ReTiMo2Te8 in Pmm2 by rVV10 -> density of states N(E) averaged over approximately EF ± 0.4 eV 0.603 states/eV per atom, near-EF spin polarization 2.54 %, maximum atom-resolved spin moment 0.180 μ_B
orthorhombic HfMoS5 in Pmn21 by DFT-PBE -> density of states N(E) averaged over approximately EF ± 0.4 eV 0.429 states/eV per atom
tetragonal MnRu3 in P4/mmm by DFT (r2SCAN) (remark: doubtful) -> density of states N(E) averaged over approximately EF ± 0.4 eV 0.887 states/eV per atom, maximum atom-resolved spin moment 3.297 μ_B
cubic V3Al2N in P4132, in the V3Ga2N lattice by TPSS -> density of states N(E) averaged over approximately EF ± 0.4 eV 0.568 states/eV per atom